First-principles data

Task: estimate the r2SCAN result for Co at the [0001] Σ13 (31-40) symmetric tilt grain boundary in hcp Ru (substitutional at a Ru site 0.6 Å from the GB plane, one solute per 0.83 nm²) (remark: this method missed its lab check).
Answer: segregation energy from a substitutional site in bulk Ru (negative if bound) -0.63 eV